arsenopyrite iron sulfarsenide, (001) biaxial strain, ε = -1.5%; r2SCAN; E(ε) − E(0) 8.327 meV/atom; average in-plane stress (tensile positive) -6.423 GPa
hexagonal niobium diboride; PBE; mean atomic volume 9.2 Å³/atom
Hf2CO (space group R-3m); revTPSS; density of states N(E) averaged over approximately E$_F$ ± 0.2 eV 0.261 states/eV per atom; Fermi velocity averaged over the Fermi surface 7.307 10⁵ m/s
MoCrSi$_2$ (space group P2$_1$), (100) biaxial strain, ε = +1.6%; WC; density of states N(E) averaged over approximately E$_F$ ± 0.2 eV 0.931 states/eV per atom
TiSnTe4 (space group Imma); revPBE (remark: doubtful: it includes the strain energy of another functional's geometry); E$_{form}$ -0.34 eV/atom
NaWO3 (space group Pm-3m); PBEsol; density of states N(E) averaged over approximately E$_F$ ± 0.2 eV 0.197 states/eV per atom
chromium mononitride (space group I4/mmm), -2.4% uniaxial strain parallel to [110]; revPBE; density of states N(E) averaged over approximately E$_F$ ± 0.4 eV 0.490 states/eV per atom; maximum spin magnetic moment on a single atom 2.397 Bohr magnetons [measured: unstrained CrN (phase not stated): ordered moment 2.36 μB (for Cr, 4.2 K, low-temperature distorted phase, neutron diffraction)]
spinel magnesium thioaluminate; SevenNet-0+D3(BJ) (machine-learned potential); lowest zone-centre optic mode frequency (negative when imaginary) 119.2 cm^-1